Hf2Ta3C5 in R-3m, rhombohedral, -1% isotropic strain within the (0001) plane / DFT (LDA) / computed band-gap energy: 0.00 eV